Computed values

crystal	system	method	remark	result
bilayer of a-Al2O3 on top of a-SiO2	O vacancy with added 2 H (charge +4; 2.4 Å into the amorphous Al2O3 from the interface; nearest its centre are H at 0.7 Å, O at 1.1 Å and Al at 2.0 Å) in a stack	PBEsol on HSE06 geometries	atoms' shifts narrowly missed their lab check; one small model of the interface; includes a wider rearrangement of the stack; an unsure alignment; atoms move off their sites; the passivant doesn't stay bonded at the defect	defect-induced initial-state Al 2p core-level shift for one atom 3.7 Å from the defect center 2.24 eV; defect-induced initial-state Si 2p core-level shift for one atom 3.8 Å from the defect center 2.38 eV; defect-induced initial-state O 1s core-level shift for one atom 3.8 Å from the defect center 1.37 eV; defect-induced initial-state Si 2p core-level shift for one atom 3.9 Å from the defect center 1.67 eV; defect-induced initial-state Al 2p core-level shift for one atom 4.2 Å from the defect center 0.72 eV; defect-induced initial-state O 1s core-level shift for one atom 4.5 Å from the defect center 2.42 eV
α-AlF3(01-12) with one added AlF3 unit	ligand transfer F* + Al(CH3)3 → CH3* + AlF(CH3)2, which hands CH3 to the added Al atom (originally bonded to 5 F; already with 2 CH3 in place of as many F), 1.92 nm² cell	r²SCAN+rVV10	other bonds change too; the product has a lower form	zero-point energy correction to the reaction energy, from separated reactants to separated products 0.00 eV